Within HSE06 ΔSCF on r²SCAN geometries, a complex of an yttrium-for-tin substitution and a potassium-for-tin substitution (YSn–KSn) in α-SnO (charge 0, atom: K with 4 O at 2.61 to 2.66 Å, part of the defect) (remark: such values missed their lab check, which had only other elements) is found to have a core-level K 2p binding-energy shift (relative to K on Sn's site at charge -1) of 0.21 eV.

Within optB88-vdW//rev-vdW-DF2, SiH$_{3}$Cl(ads) → SiH$_{3}$(ads) + Cl(ads) over Cl-precovered (8.5 per nm²) Co/Si-terminated CoSi(100) (1.17 nm² cell) (remark: the same calculation in rev-vdW-DF2 missed its lab check on clean surfaces' barriers; the surface itself rearranges; the layer rearranges into a higher form than its reference, and a lower one may exist; the saddle has no imaginary mode on a rigid slab) is found to have a reverse activation barrier from the separately adsorbed products of 2.09 eV.

An In atom (neighbours O at 2.05, 2.12, 2.14, 2.27 and 2.45 Å; H at 1.87 Å; nearest metal Zn at 3.25 Å; 1.87 Å from the defect) at an O vacancy holding two H (charge +2; as one H on metal and a hydroxyl; the missing O was bonded to 4 In; nearest metals In at 1.9 Å, In at 2.0 Å, In at 2.4 Å, In at 2.6 Å and In at 3.3 Å) in amorphous In-Zn oxide (In:Zn = 2:1) was studied in r2SCAN meta-GGA (remark: such values missed their lab check, which had only other elements; a learned potential made the glass; includes a lasting rearrangement of the glass), where its quadrupole coupling C_Q of ¹¹⁵In equals -218 MHz and its field-gradient asymmetry η equals 0.42.

Hf$_{0.75}$Zr$_{0.25}$O$_{2}$ (polar orthorhombic Pca2₁) doped with Mg on 3.12% of the cation sublattice and charge-balanced by vacancies on 1.56% of O sites (stress-free, one quasi-random Hf23Zr8MgO63 cell) was studied in r2SCAN meta-GGA (remark: not checked against measurements), where its Hill bulk modulus equals 210 GPa and its Hill shear modulus equals 108 GPa.

Within r²SCAN+rVV10, the etch step *TaBr + *Br → TaBr2(g) (the Ta is an adatom, and takes Br from the terrace) on Ta(110) with 3.3 Br per nm² on its terrace (1.23 nm² cell) (remark: not checked against measurements; the saddle may be that of another motion) is found to have an activation barrier of 0.58 eV and a reverse barrier (from the adsorbed products) of 0.18 eV.

Within GGA-PBEsol, the band of the O-H stretch of weakly hydrogen-bonded OH bonded to Ga (one mode per cell) at the reacting site after the step O-ZrCl3* + H2O → O-ZrCl2(OH)* + HCl (earlier: ZrCl4 binds at O-H and loses Cl as HCl) on a-InGaZnO$_{4}$ surface at a coverage of 6.9 OH/nm² (1.2 nm² cell) (remark: not checked against measurements; one small patch, and a learned potential made the glass; other bonds also changed, which the equation doesn't show; the product may have lower forms) is found to have an infrared intensity (per cell, field normal to the surface) of 0.4 km/mol.

Within G0W0@ωB97X-D3(BJ)//ωB97X-D3(BJ), gaseous Al(iBu)2 (name: diisobutylaluminium) (remark: not checked against measurements) is found to have a binding energy of occupied level 13 (counted from the highest, with levels of like energy grouped) of 15.0 eV, a binding energy of occupied level 14 (counted from the highest, with levels of like energy grouped) of 15.7 eV, a binding energy of occupied level 15 (counted from the highest, with levels of like energy grouped) of 18.6 eV, a binding energy of occupied level 16 (counted from the highest, with levels of like energy grouped) of 21.5 eV, a binding energy of occupied level 17 (counted from the highest, with levels of like energy grouped) of 22.2 eV and a binding energy of occupied level 18 (counted from the highest, with levels of like energy grouped) of 25.2 eV.

An ordered monolayer of the alkyne C20H38 (R-C≡CH → RCC* + ½ H2, R = octadecyl) on bare (111)-oriented silver surface (3.97 molecules per nm², 2 per cell) was studied in optB88-vdW on rev-vdW-DF2 geometries (remark: this kind of calculation missed its lab check; such changes were mostly too negative; noisy by about 0.05 eV), where its change in work function on coating equals -1.32 eV.

the dissociation of adsorbed CH$_{3}$CH$_{2}$OH into adsorbed CH$_{3}$CH$_{2}$O and H on F-precovered Ru(0001) (11.8 F atoms per nm²) (1.02 nm² cell) was studied in harmonic transition-state theory on optB88-vdW//rev-vdW-DF2 (remark: the same calculation in rev-vdW-DF2 missed its lab check on clean surfaces' barriers), where its log10 of the forward rate constant in s⁻¹ (200 °C) equals -7.0, its log10 of the forward rate constant in s⁻¹ (300 °C) equals -3.5, its log10 of the forward rate constant in s⁻¹ (400 °C) equals -1.0, its log10 of the backward rate constant in s⁻¹ (300 °C, per site at unit coverages) equals 5.8 and its log10 of the reaction probability per collision from the gas (300 °C, if the layer doesn't block it) equals -7.0.

An In atom (bonded to 6 O; to 5 O without the defect; 3.48 Å from the defect) at an O vacancy (charge +2; the missing O was bonded to 3 In and 1 Zn; nearest metals In at 2.0 Å, Zn at 2.3 Å, In at 2.4 Å, In at 2.7 Å and In at 3.5 Å) in amorphous InZnO_x (In/Zn = 1/3) was studied in r2SCAN meta-GGA (remark: such values missed their lab check, which had only other elements; a learned potential made the glass; includes a lasting rearrangement of the glass), where its quadrupole coupling C_Q of ¹¹⁵In equals -234 MHz and its field-gradient asymmetry η equals 0.53.

The band of the rock of CH2 bonded to C and Si (mixed with the antisymmetric Si-O stretch of O bonded to C and Si; one mode per cell) at the reacting site after the step O-H* + Si(nPr)(OMe)3 → O-Si(nPr)(OMe)2* + MeOH on α-cristobalite SiO$_{2}$(101) slab bearing 4.9 single silanols (≡Si-OH) per square nanometer of surface (1.6 nm² cell) was studied in GGA-PBEsol (remark: not checked against measurements; the product may have lower forms; less sure, as it couples to atoms that were held; rough, from few k-points), where its infrared intensity (per cell, summed over both in-plane directions) equals 25 km/mol.

Within LC-ωPBE-D3(BJ)/SMD//B3LYP-D4, the aqueous cleavage of the Ti-O bond of TiF3-OTi(OH)3 (a cluster model of TiO2) by HF (3 further explicit waters, etchant at 1 mol/L, a path on which the metal first binds the new group) (remark: this method missed its lab check; the change with temperature is unreliable; the metal has fewer neighbors than in many solids, so may react far more easily than its film; the metal may hold too few waters; ωB97M-V's barriers on metals are below measured ones; forms with a further bridge, which can be much lower, were left out) is found to have a log10 of the Eyring rate per bond in s⁻¹ (80 °C, 1 mol/L of etchant) of 5.3.

an O vacancy with added S near the interface of amorphous HfO2 on amorphous In2O3 (5.4 Å into the amorphous HfO2 from interface 1) was studied in HSE06 hybrid DFT (remark: one site in one model), where its net spin moment (charge state +3) equals 1 μB, its length of the S atom's shortest bond, to O (charge state +3) equals 1.567 Å, its intrinsic atomic orbital (IAO) charge of the S atom (charge state +3) equals 0.47 e and its largest Hirshfeld spin of one atom, on S (charge state +3) equals 0.61 μB.

Within optB88-vdW//rev-vdW-DF2, the reaction HCl* → Cl* + H* on Si-terminated NbSi$_{2}$(10-12) precovered with 13.7 O per nm² (1.53 nm² cell) (remark: not checked against measurements; the surface itself rearranges; the layer rearranges into a lower form than its reference; an adsorbed state may be short-lived; only a state on top of the layer, and a chemisorbed one may have been missed; the layer has a lower arrangement that the search missed; may include a further rebuilding of the surface) is found to have a reaction energy (each species adsorbed separately) of -2.25 eV.

the molybdenum-containing Σ = 7 (321)[-111] symmetrical tilt boundary in face-centred cubic Rh (substituting for Rh, 1.23 solute atoms per nm²) was studied in PBEsol + Landauer transport (remark: the same calculation in r2SCAN missed its lab check on pure metals' clean boundaries; the solute hardly binds there; the solute's site lies off the boundary plane; may not be converged), where its specific resistance added to the clean boundary's equals 0.047 fΩ m², its specific resistance equals 0.554 fΩ m², its mean electron reflection probability equals 56.0 % and its Landauer conductance per area equals 1.011 ×10¹⁵ S/m².

[Ag(C$_{2}$H$_{4}$NO$_{2}$)$_{2}$]⁻ in aqueous solution (linear, singlet, ligand bound by 2 amine N; ligand, in any protonation state: glycinate) was studied in ωB97M-V/SMD//B3LYP-D4 with 12 explicit outer waters, where its total intrinsic atomic orbital charge on the outer waters equals -0.56 e.

Within BEEF-vdW on rescaled rev-vdW-DF2 geometries, a single Zn-for-Al substitution 4.2 Å under the mixed Al–Ru termination of RuAl(110) (remark: the same calculation in rev-vdW-DF2 missed its lab check on pure metals) is found to have a substitution energy (Zn taken from solid Zn, Al returned to solid Al) of 1.66 eV.

Within G0W0@ωB97X-D3(BJ)//ωB97X-D3(BJ), gaseous AlCl3(py) (name: trichloro(pyridine)aluminium) (remark: not checked against measurements) is found to have a binding energy of occupied level 2 (counted from the highest, with levels of like energy grouped) of 11.2 eV, a binding energy of occupied level 3 (counted from the highest, with levels of like energy grouped) of 11.2 eV, a binding energy of occupied level 4 (counted from the highest, with levels of like energy grouped) of 11.5 eV, a binding energy of occupied level 5 (counted from the highest, with levels of like energy grouped) of 12.1 eV, a binding energy of occupied level 6 (counted from the highest, with levels of like energy grouped) of 12.8 eV and a binding energy of occupied level 7 (counted from the highest, with levels of like energy grouped) of 12.8 eV.

Within HSE06-D3(BJ)//r²SCAN+rVV10, the reaction PbI* + F* → Pb vacancy + PbFI(g) at a top Pb atom (originally bonded to 7 F) on PbF$_{2}$ (β polymorph), (111) surface (1.35 nm² cell) (remark: not checked against measurements; may include a rearrangement of the surface; the vacancy's form may be peculiar to r2SCAN+rVV10) is found to have a desorption energy of the etch product of 3.12 eV.

Within r2SCAN meta-GGA, a Ga atom (bonded to 4 O; 3.26 Å from the defect) at an O vacancy holding one H (charge -1; as H on metal; the missing O was bonded to 2 Ga and 1 Zn; nearest metals Ga at 1.8 Å, Ga at 1.9 Å, Ga at 3.1 Å, Ga at 3.1 Å and Zn at 3.3 Å) in amorphous GaZnO_x (Ga/Zn = 2/1) (remark: not checked against measurements; a learned potential made the glass; metals trap two of the electrons; without the cell's charged background, about 0.2 eV higher per unit of positive charge; with the core hole its sign may differ) is found to have an initial-state Ga 1s binding-energy shift (relative to its element's mean in the defect-free film) of -0.23 eV and an initial-state Ga 1s binding-energy shift (relative to the same atom without the defect) of 0.17 eV.

Within LAK ΔSCF on r²SCAN geometries, an O atom (neighbours Ga at 1.85 Å (which has 4 O), Ga at 1.88 Å (5 O), In at 2.00 Å (5 O); 2.44 Å from the defect) at interstitial H (charge -1; as H on metal; nearest metals Ga at 1.8 Å, In at 2.1 Å, In at 2.3 Å, In at 3.0 Å and Ga at 3.3 Å) in amorphous InGaO_x (In/Ga = 1/1) (remark: not checked against measurements; a learned potential made the glass; usually not the lowest form at this charge; without the cell's charged background, about 0.2 eV higher per unit of positive charge) is found to have a core-level O 1s binding-energy shift (relative to its element's mean in the defect-free film) of -0.56 eV.

Within PBEsol on rescaled r²SCAN geometries, an unsupported nanowire of diameter 0.86 nm with its axis along [0001], made of Cu$_{2}$Al$_{3}$ (P-3m1) (20 atoms per repeat, as Al12Cu8) is found to have a density of states at the Fermi level of 0.287 states/(eV atom).

Within r²SCAN with half a core hole, an O atom (neighbours Ga at 1.90 Å (which has 5 O), Ga at 1.99 Å (4 O), In at 2.13 Å (6 O), In at 2.43 Å (6 O); 2.79 Å from the defect) at an O vacancy (charge +2; the missing O was bonded to 1 In and 2 Ga; nearest metals Ga at 2.3 Å, Ga at 2.4 Å, In at 2.4 Å, Ga at 3.1 Å and Ga at 3.1 Å) in amorphous InGaO_x (In/Ga = 2/1) (remark: such values missed their lab check; a learned potential made the glass; the structure isn't a minimum in HSE06; includes a lasting rearrangement of the glass) is found to have a shift of the onset of the O K-edge absorption (relative to the same atom without the defect) of -0.37 eV and a shift of the centroid of the O K-edge absorption (relative to the same atom without the defect) of -0.06 eV.

Within r²SCAN+rVV10//rev-vdW-DF2, the reaction 5 MoH2Cp2(g) + Si3H8(g) → Mo5Si3(s) + 10 CpH(g) + 4 H2(g) (remark: this method missed its lab check, putting depositions too far uphill) is found to have an electronic reaction energy of -2.27 eV, a reaction free energy with each gas at 1 bar (200 °C) of -7.69 eV, a reaction free energy with each gas at 1 bar (300 °C) of -8.86 eV and a reaction free energy with each gas at 1 bar (400 °C) of -10.00 eV.

Within optB88-vdW//rev-vdW-DF2, SiH$_{3}$Cl* dissociating into SiH$_{3}$* and Cl* on Ni/Si-terminated NiSi (111) precovered with 1.9 1-dimethylamino-2-propoxide per square nanometre (1.54 nm² cell, dmap: 1-dimethylamino-2-propoxide) (remark: not checked against measurements; the layer has a lower arrangement that the search missed) is found to have a reaction energy (each species adsorbed separately) of -1.07 eV.

A metal with a share of the trapped electrons at an O vacancy (charge 0) in amorphous phase of In-Ga-Zn-O with 2:3:1 cation stoichiometry was studied in LAK on r²SCAN geometries (remark: such values missed their lab check, which had only other elements; a learned potential made the glass; some sites may ionize in a larger cell; some sites include a lasting rearrangement of the glass), where its size of the quadrupole coupling C_Q of ¹¹⁵In (mean over 26 sites where that is In) equals 254 MHz, its size of the quadrupole coupling C_Q of ¹¹⁵In (lowest of 26 sites where that is In) equals 98 MHz, its size of the quadrupole coupling C_Q of ¹¹⁵In (highest of 26 sites where that is In) equals 434 MHz, its scatter (1σ) of the size of the quadrupole coupling C_Q of ¹¹⁵In (over 26 sites where that is In) equals 85 MHz, its size of the quadrupole coupling C_Q of ¹¹⁵In (mean over the 8 sites where it's bonded to 3 O) equals 309 MHz and its size of the quadrupole coupling C_Q of ¹¹⁵In (mean over the 13 sites where it's bonded to 4 O) equals 236 MHz.

Within HISS, Mg on Si's site next to Si on N's site in beta-Si3N4 (P63/m) (on the N site with 3 Si neighbours at a mean 1.73 Å, net spin 1 μB at charge 0 and 0 μB at charge -1, in a metastable form at charge 0) (remark: it has rearranged away from the named sites; such values missed their lab check) is found to have a relaxation energy (charge 0, from the geometry of charge -1) of 1.10 eV, a Huang Rhys factor (charge 0, from the geometry of charge -1) of 29, an effective phonon energy (charge 0, along the 0/-1 configuration coordinate) of 32 meV, a relaxation energy (charge -1, from the geometry of charge 0) of 1.10 eV, a Huang Rhys factor (charge -1, from the geometry of charge 0) of 27 and an effective phonon energy (charge -1, along the 0/-1 configuration coordinate) of 36 meV.

Within rev-vdW-DF2, the band of the O-H stretch of hydrogen-bonded OH bonded to two Al (one mode per cell) at the reacting site after the step O-H* + SiH3(NSi2H6) → O-SiH3* + disilazane on hydroxylated α-Al$_{2}$O$_{3}$(0001) slab bearing 15.3 bridging OH per square nanometer of surface (1.4 nm² cell) (remark: such values missed their lab check in r2SCAN+rVV10; the product may have lower forms) is found to have a harmonic wavenumber of 3642 cm-1.

Within ωB97M-V/C-PCM//B3LYP-D4, the aqueous scission of the silicon–oxygen bond in Si(OSiH$_{3}$)$_{2}$(OH)-OH (a molecular model for SiO$_{2}$) by H$_{3}$PO$_{4}$ in the presence of H$_{3}$O⁺ (3 further explicit waters, etchant at 1 mol/L, its parts already together, associative path) (remark: this method missed its lab check) is found to have a Gibbs energy of the reactant complex relative to the separated reactants (25 °C) of 41.5 kJ/mol, a Gibbs energy of the first transition state relative to the separated reactants (Si-O forms, 25 °C) of 65.5 kJ/mol, a Gibbs energy of the first intermediate relative to the separated reactants (adduct, 25 °C) of 49.9 kJ/mol, a Gibbs energy of the second intermediate relative to the separated reactants (adduct, 25 °C) of 66.5 kJ/mol, a Gibbs energy of the second transition state relative to the separated reactants (Si-O breaks, 25 °C) of 66.5 kJ/mol and a Gibbs energy of the product complex relative to the separated reactants (25 °C) of 27.6 kJ/mol.

Within r²SCAN on HSE06 geometries, a complex of a missing oxygen atom and a silver-for-zinc substitution (VO–AgZn) in ZnO (charge +2, spin 1/2, about Cs symmetry) is found to have a net spin on all the Ag atoms of 0.34 electrons, a net spin on all the O atoms of 0.60 electrons and a net spin on all the Zn atoms of 0.05 electrons.

free-standing monolayer h-BN with a four-atom hole (one N and its three neighbours) whose 6 rim atoms each carry one H, plus one adsorbed Ir atom was studied in HSE06+rVV10 on r²SCAN+rVV10 geometries (remark: not checked against measurements), where its barrier to pass through the sheet from where it lands equals 0.46 eV.

Within DD-RSH-CAM, nitrogen in an interstitial position ($\mathrm{N_{i}}$) in tetragonal PbTiO$_{3}$ (remark: a lower state may be missing; a charge may not be stable; an unsure finite-size correction; this method missed its lab check) is found to have a transition level above valence band (+5/+3) of 0.25 eV and a transition level below conduction band (+5/+3) of 3.61 eV.